Calculated properties

compound; system; functional; Si-O distance (bond to the leaving group) [Å]; magnitude of the imaginary frequency [cm-1]; Si-F distance (forming bond) [Å]; angle between the forming bond and the bond to the leaving group [degrees]
the second transition state in the aqueous cleavage of the Si-O bond of Si(OSiH3)F2-OSiH3 (a cluster model of SiO2) by HF2⁻; "4 further explicit waters, etchant at 1 mol/L, associative path; at this point: Si-F forms and H transfer"; B3LYP-D4/C-PCM; 1.721; 59; 2.609; 82